Simulation summary

LiMnN in P4/nmm by r2SCAN meta-GGA => maximum local magnetic moment 3.37 Bohr magnetons, μ$_{0M}$ 0.00 T
Ba2CdBeTe4 in I-42m by r²SCAN+rVV10 => formation energy from the elements -1.20 eV atom⁻¹
Ni$_3$Zr$_4$S$_8$ in P3m1 by r2SCAN meta-GGA => mass density 4.87 g/cm^3, energy above the lowest-energy combination of other phases -3 meV per atom, E$_{coh}$ 5.49 eV atom⁻¹
CsNiO$_2$ in C2/c by r²SCAN+U => altermagnetic (AM) stabilisation energy ΔE = min(E$_{non}$-AM) − min(E$_{AM}$) -2.4 meV per magnetic atom, average altermagnetic (AM) splitting of opposite-spin bands 0.000 eV, largest altermagnetic band splitting 0.00 eV, transport spin polarization for the optimal current direction 0.0 %
Li4BN2(N3) in Cmmm by r2SCAN meta-GGA => average volume per atom 12.4 Å³/atom
Pd2InBi2 in I4/mmm by r2SCAN meta-GGA => modulus of rigidity 20 GPa, modulus of elasticity in tension 55 GPa
Ra2BaMoO6 in C2/m by r2SCAN meta-GGA => mass density 7.43 g/cm^3, E$_{coh}$ 5.49 eV atom⁻¹
ZrOTe in R$\bar{3}$m by HSE06 hybrid DFT => calculated electronic band gap 0.29 eV
TlP$_6$Cl in P1 by r2SCAN meta-GGA => average volume per atom 24.6 Å³/atom
Ti2BrCl3 in Ima2 by r²SCAN+U+rVV10 => calculated electronic band gap 1.94 eV
Lu3Pt4 in R-3 by r2SCAN meta-GGA => average volume per atom 19.3 Å³/atom
α-Co$_2$Si by DFT (PBEsol) => formation energy from the elements -0.54 eV atom⁻¹ [expt.: formation enthalpy -27.6 kcal/mol (298 K, listed as formation energy)]